DFT results

- Y2GeCl2 in P-3m1, no. 164, 2D slab, 1 layer: r2SCAN+D3(BJ) electron affinity 4.05 eV
- InGa2TeSe2 in Cm, no. 8, 2D slab, 2 layers: HSE12s (remark: doubtful) electron affinity 3.73 eV
- CdSnAsSb in Cc, no. 9, (010)-oriented surface, 4.5 Å film: HSE06 electron affinity 4.01 eV
- BeZnS2 (beryllium zinc sulfide), thin film exposing the (010) face, about 12 Å thick ({10-10} on the underlying hexagonal axes): HSEsol electron affinity 2.54 eV
- ordered CdS0.5Te0.5 in Pmc2_1, no. 26, (010)-oriented surface, 7.5 Å film: r²SCAN electron affinity 4.12 eV
- BeCdSe2 (beryllium cadmium selenide) in Pna2_1, no. 33, (100)-oriented surface, 10.1 Å film: PBEsol electron affinity 3.88 eV
- Cd2ZnS2Te in Cm, no. 8, (010)-oriented surface, 4.1 Å film: r²SCAN electron affinity 3.36 eV
- Fr2NaAsBr6 in Fm-3m, no. 225, (110)-oriented surface, 15.6 Å film: HSE06 electron affinity 3.24 eV
- Sr2SnO4 (strontium tin oxide) in Cmce, no. 64, (110)-oriented surface, 5.2 Å film: r2SCAN+D3(BJ) electron affinity 1.96 eV
- Hf2ZrS4Se2, sheet: TM electron affinity 5.06 eV
- Sr5CaO6 (strontium calcium oxide) in C2/m, no. 12, (010)-oriented surface, 10.8 Å film: PBEsol electron affinity 1.18 eV
- MgCd4S3Se2 in R3m, no. 160, (11-20)-oriented surface, 4.2 Å film: PBEsol electron affinity 3.74 eV
- NaMg2AlSe4 (sodium magnesium aluminum selenide) in I-42m, no. 121, (100)-oriented surface, 12.6 Å film: r²SCAN electron affinity 3.71 eV
- BaMnP2Se8 in P-3, no. 147, (10-10)-oriented surface, 10.5 Å film: HSE12s electron affinity 5.75 eV
- Ge2Si10H3, 2D slab, with Br for the outermost H: sX-LDA electron affinity 4.99 eV
- chalcopyrite ZnSiSb2, (110)-oriented surface, 12.8 Å film: MS1 electron affinity 4.43 eV
- Na5InS4 in P21/m, (100) surface, 13.4 Å film: EV93 electron affinity 1.76 eV
- SrGeF6 in Fm-3m, no. 225, (110)-oriented surface, 11.9 Å film: r²SCAN electron affinity 2.72 eV
- ordered Ge0.25Si0.75 in Pmmn, no. 59, (001)-oriented surface, 10.9 Å film, hydrogen-capped: r²SCAN electron affinity 3.67 eV
- Tl2PtCl6 (thallium platinum chloride) in Fm-3m, no. 225, (111)-oriented surface, 11.2 Å film: HSE06 electron affinity 4.50 eV
- Ag2SiTe3 in P2_1/c, no. 14, (010)-oriented surface, 7.3 Å film: r²SCAN electron affinity 4.57 eV
- BaCu2S2 in Pnma, (001) surface, 15.3 Å film: r²SCAN electron affinity 2.02 eV
- Al2GeO5 in Cmcm, no. 63, (001)-oriented surface, 14.2 Å film: r²SCAN electron affinity 4.36 eV
- CoCrO4 (cobalt chromium oxide) in Cmcm, no. 63, (110)-oriented surface, 8.9 Å film: HSE12s (remark: doubtful: this k-mesh is coarse for a metal) electron affinity 4.01 eV
- ScTlGeCl6, thin film exposing the (11-20) face, about 10 Å thick (on the ordered crystal's own axes), with I for the outermost Cl: N12-SX electron affinity 3.02 eV
- InB4Sb5 in Imm2, no. 44, (100)-oriented surface, 3.7 Å film: r²SCAN electron affinity 3.95 eV
- KCdBiCl6 (potassium cadmium bismuth chloride) in P312, no. 149, (11-20)-oriented surface, 10.4 Å film: r²SCAN electron affinity 3.73 eV
- ordered SnS0.4Se1.6 in C2/m, no. 12, 2D slab, 2 layers: BEEF-vdW electron affinity 5.42 eV
- NaCuBrI in P3m1, (11-20) surface, 8.7 Å film: HISS electron affinity 2.24 eV
- HfPt2S6 (hafnium platinum sulfide) in R-3, no. 148, 2D slab, 2 layers: LDA electron affinity 4.95 eV
- HfV2O6 in C2/m, (110) surface, 9.7 Å film: AM05 electron affinity 4.08 eV
- CaLa2ZrO6 in R-3, (11-20) surface, 8.9 Å film: r²SCAN electron affinity 1.64 eV